r2SCAN+U run on Mg2MnIrO6 (R3) finished: μ_0M_s = 0.23 T, electron spin polarisation at εF = 100 %
r2SCAN+U run on F5 Mn3 O1 (P1, No. 1) finished: μ_0M_s = 0.94 T, electron spin polarisation at εF = 100 %
r2SCAN run on Sb1 Sn3 Ti12 (Pmmm, No. 47) finished: μ_0M_s = 0.54 T, electron spin polarisation at εF = -29 %
r2SCAN run on Cr1 Fe3 Rh6 (P2_1/m, No. 11) finished: μ_0M_s = 0.86 T, electron spin polarisation at εF = -9 %
r2SCAN+U run on Ag2 Fe1 O6 Te1 (R-3, No. 148) finished: μ_0M_s = 0.61 T, electron spin polarisation at εF = -98 %
r2SCAN+rVV10 run on C24H26Cl2CoN4O16 (P-1) finished: μ_0M_s = 0.050 T
r2SCAN run on Co1 Ta1 Ti2 (P4/mmm, No. 123) finished: μ_0M_s = 0.14 T, electron spin polarisation at εF = -10 %
r2SCAN run on Cr3 Ir5 (Cmmm, No. 65) finished: μ_0M_s = 0.069 T, electron spin polarisation at εF = 11 %